First-principles data

Formula & Space group & System & Functional & Remark & Result \\
\hline
Ru & P6$_3$/mmc, No. 194 & interstitial N at the coherent twin boundary on (10-12) & PBEsol on r²SCAN geometries & not checked against measurements & defect–fault interaction energy at the energetically preferred fault site, negative if attractive -1.081 eV \\
polar orthorhombic (Pca21) Hf$_{0.5}$Zr$_{0.5}$O$_2$ with Mn on 3.12% of the cation sites and compensating vacancies on 1.56% of the O sites & - & stress-free, Zr$_{16}$Hf$_{15}$MnO$_{63}$ SQS supercell, one configuration & r²SCAN+rVV10 & - & effective coordination number of manganese 5.5; average bond length of Mn 2.161 angstrom; effective coordination number of hafnium 6.7; average bond length of Hf 2.128 angstrom; effective coordination number of zirconium 6.7; average bond length of Zr 2.143 angstrom \\
the gas-phase dissociation LaF3 → LaF2 + F & - & - & ωB97M-V//ωB97X-D3(BJ) & not checked against measurements & bond dissociation energy at 0 K 6.74 eV \\
monoclinic HfO2 & P21/c & interstitial Ir, charge -1, atom: Hf with 7 O at 2.05 to 2.37 Å and 1 Ir at 2.63 Å, 2.6 Å from the defect & PBEsol ΔSCF on r²SCAN geometries & such values missed their lab check, which had only other elements; the frozen core may make Hf's shifts 10 to 20% too large; less sure, as charge may have moved towards the hole & change in hafnium 4f binding energy from its perfect-crystal value -0.70 eV \\